Computed values

r²SCAN run on Ag-Tl compound Ag5Tl3 in C2/m, monoclinic (remark: doubtful: the cells may differ in a second way, such as a distortion that only some of them made, so their differences needn't come from the stated change) finished: electronic density of states near the Fermi level (within about 0.2 eV) = 0.262 states/eV per atom
WC run on Ni3Mo2Al in P4/mmm finished: electronic density of states near the Fermi level (within about 0.2 eV) = 0.834 states/eV per atom
GGA-PBEsol run on Nb-Co compound NbCo3 in I4/mmm, tetragonal, P = 1.5 GPa finished: electronic density of states near the Fermi level (within about 0.2 eV) = 1.125 states/eV per atom, mean carrier speed at the Fermi energy = 2.413 10⁵ m/s, spin polarisation in the vicinity of the Fermi level = -24.56 %, maximum atom-resolved spin moment = 0.849 μ_B, MAE per atom (> 0 for easy axis) = 0.037 meV atom⁻¹, volumetric magnetocrystalline anisotropy Kmc (positive for easy axis, negative for easy plane) = 0.506 MJ/m³
GGA-PBEsol run on CrMn2 in Fd-3m finished: electronic density of states near the Fermi level (within about 0.2 eV) = 1.430 states/eV per atom
r²SCAN run on tetragonal CsO2 in I4/mmm (remark: doubtful: the average over energy may be far from the value at the Fermi level itself, and can even change the other way) finished: electronic density of states near the Fermi level (within about 0.2 eV) = 2.309 states/eV per atom
rVV10 run on Sn2Te3 in R-3m, +1.5% biaxial strain in the (0001) plane finished: electronic density of states near the Fermi level (within about 0.2 eV) = 0.534 states/eV per atom, strain energy = 1.698 meV atom⁻¹, avg. in-plane stress (+ = tension) = 0.460 GPa
optB88-vdW run on 2H-tantalum(IV) sulfide in P63/mmc, hexagonal, (0001)-plane biaxial strain: +0.5% finished: electronic density of states near the Fermi level (within about 0.2 eV) = 0.830 states/eV per atom, strain energy = 0.915 meV atom⁻¹, avg. in-plane stress (+ = tension) = 1.321 GPa
GGA-PBEsol run on Nb4ZnC2As in P-6m2, hexagonal, (0001)-plane biaxial strain: +0.75% finished: electronic density of states near the Fermi level (within about 0.2 eV) = 0.349 states/eV per atom, strain energy = 1.260 meV atom⁻¹, avg. in-plane stress (+ = tension) = 2.343 GPa
HISS run on calcium indium antimonide (CaIn2Sb) in P4/mmm, tetragonal, P = 3 GPa finished: electronic density of states near the Fermi level (within about 0.2 eV) = 0.405 states/eV per atom
GGA-PBEsol run on Ir2Ni2Ge3Si in Pm, -1.5% biaxial strain in the (010) plane finished: electronic density of states near the Fermi level (within about 0.2 eV) = 0.286 states/eV per atom, strain energy = 4.694 meV atom⁻¹, avg. in-plane stress (+ = tension) = -3.445 GPa
r²SCAN run on Ti3CrC4 in Cmmm finished: electronic density of states near the Fermi level (within about 0.2 eV) = 0.252 states/eV per atom, spin polarisation in the vicinity of the Fermi level = 46.81 %, maximum atom-resolved spin moment = 2.021 μ_B
r²SCAN run on manganese aluminum in Pm-3m, cubic, under uniaxial strain of -0.75% in the [111] direction finished: electronic density of states near the Fermi level (within about 0.2 eV) = 0.512 states/eV per atom, mean carrier speed at the Fermi energy = 5.645 10⁵ m/s, spin polarisation in the vicinity of the Fermi level = -35.03 %, maximum atom-resolved spin moment = 3.172 μ_B [lab value: unstrained MnAl (τ, P4/mmm): ordered moment 1.94 μB (for Mn)]
optPBE-vdW run on nickel ruthenium fluoride (NiRuF6) in P312, trigonal finished: electronic density of states near the Fermi level (within about 0.2 eV) = 0.617 states/eV per atom, spin polarisation in the vicinity of the Fermi level = -99.94 %, maximum atom-resolved spin moment = 1.678 μ_B
SG4 run on YScSe in P4/nmm finished: electronic density of states near the Fermi level (within about 0.2 eV) = 0.797 states/eV per atom, arithmetic mean of the Voigt and Reuss shear moduli = 49.24 GPa, VRH Young's modulus = 122.5 GPa, C11 = 125.2 GPa, C12 = 73.97 GPa, C13 = 42.81 GPa
GGA-PBEsol run on Ta-Ru-Pt compound Ta2RuPt in Cmmm, orthorhombic, under uniaxial strain of -0.8% in the [001] direction finished: electronic density of states near the Fermi level (within about 0.2 eV) = 0.594 states/eV per atom, strain energy = 0.732 meV atom⁻¹, uniaxial tensile stress (negative in compression) = -1.091 GPa
r²SCAN run on Pt-Au compound Pt5Au in P4/mmm, tetragonal finished: electronic density of states near the Fermi level (within about 0.2 eV) = 1.386 states/eV per atom, arithmetic mean of the Voigt and Reuss shear moduli = 48.86 GPa, VRH Young's modulus = 137.4 GPa, C11 = 334.5 GPa, C12 = 194.9 GPa, C13 = 214.0 GPa
vdW-DF3-opt2 run on WSnTe4 in Cm finished: electronic density of states near the Fermi level (within about 0.2 eV) = 0.527 states/eV per atom
MS-B86bl run on vanadium palladium germanide (VPd7Ge2) in I4/mmm, tetragonal finished: electronic density of states near the Fermi level (within about 0.2 eV) = 0.393 states/eV per atom, spin polarisation in the vicinity of the Fermi level = 22.47 %, maximum atom-resolved spin moment = 1.527 μ_B
DFT-LDA run on Co-Fe compound CoFe in Cmme, orthorhombic finished: electronic density of states near the Fermi level (within about 0.2 eV) = 1.299 states/eV per atom, mean carrier speed at the Fermi energy = 2.507 10⁵ m/s, spin polarisation in the vicinity of the Fermi level = -49.91 %, maximum atom-resolved spin moment = 2.324 μ_B [lab value: Fe0.5Co0.5 (alloy): ordered moment 2.9 μB (for Fe, neutron diffraction)]
r²SCAN run on Ti-Ir-Cu-In compound TiIrCuIn in F-43m, cubic, (111)-plane biaxial strain: -0.8% finished: electronic density of states near the Fermi level (within about 0.2 eV) = 0.785 states/eV per atom, mean carrier speed at the Fermi energy = 3.125 10⁵ m/s, strain energy = 1.736 meV atom⁻¹, avg. in-plane stress (+ = tension) = -2.104 GPa
r²SCAN run on Y-Pb compound YPb2 in I41/amd, tetragonal finished: electronic density of states near the Fermi level (within about 0.2 eV) = 0.646 states/eV per atom
HISS run on Fe-Pd-Ni compound Fe2Pd3Ni3 in Pmmm, orthorhombic, (001)-plane biaxial strain: -3% finished: electronic density of states near the Fermi level (within about 0.2 eV) = 0.242 states/eV per atom, spin polarisation in the vicinity of the Fermi level = -25.83 %, maximum atom-resolved spin moment = 3.527 μ_B
GGA-PBEsol run on strontium platinum germanide (SrPtGe3) in I4mm, tetragonal finished: electronic density of states near the Fermi level (within about 0.2 eV) = 0.326 states/eV per atom
rev-vdW-DF2 run on NbWMoSe6 in P3m1 finished: electronic density of states near the Fermi level (within about 0.2 eV) = 0.331 states/eV per atom
BLYP run on Y-Ir-Co compound Y2Ir2Co in Immm, orthorhombic finished: electronic density of states near the Fermi level (within about 0.2 eV) = 1.069 states/eV per atom, spin polarisation in the vicinity of the Fermi level = -42.67 %, maximum atom-resolved spin moment = 1.110 μ_B
vdW-DF run on hafnium zirconium vanadium sulfide (HfZrVS6) in R3, rhombohedral finished: electronic density of states near the Fermi level (within about 0.2 eV) = 0.523 states/eV per atom, spin polarisation in the vicinity of the Fermi level = 97.59 %, maximum atom-resolved spin moment = 1.062 μ_B
r²SCAN+SOC run on Sc3GeN in Pm-3m, cubic, P = 12 GPa finished: electronic density of states near the Fermi level (within about 0.2 eV) = 0.499 states/eV per atom
AM05 run on BaCuTiH6 in F-43m, on the lattice of SrCuTiH6 finished: electronic density of states near the Fermi level (within about 0.2 eV) = 0.847 states/eV per atom, spin polarisation in the vicinity of the Fermi level = 83.14 %, maximum atom-resolved spin moment = 0.852 μ_B
SCAN run on Sn2S3Te in P3m1, trigonal finished: electronic density of states near the Fermi level (within about 0.2 eV) = 0.239 states/eV per atom
BEEF-vdW run on Ti2FeIr2CuGa2 in P-4m2, tetragonal, (001)-plane biaxial strain: -0.5% finished: electronic density of states near the Fermi level (within about 0.2 eV) = 0.473 states/eV per atom, spin polarisation in the vicinity of the Fermi level = 19.65 %, maximum atom-resolved spin moment = 1.522 μ_B, strain energy = 0.599 meV atom⁻¹, avg. in-plane stress (+ = tension) = -1.200 GPa
WC run on zirconium oxide (Zr2O) in P-3m1, trigonal finished: electronic density of states near the Fermi level (within about 0.2 eV) = 0.333 states/eV per atom, mean carrier speed at the Fermi energy = 4.774 10⁵ m/s
GGA-PBEsol run on Mn-Co-Pt compound MnCo4Pt in P2/m, monoclinic, under uniaxial strain of +4.5% in the [100] direction, other dimensions fixed finished: electronic density of states near the Fermi level (within about 0.2 eV) = 0.940 states/eV per atom, spin polarisation in the vicinity of the Fermi level = -48.10 %, maximum atom-resolved spin moment = 2.952 μ_B, uniaxial tensile stress (negative in compression) = 15.45 GPa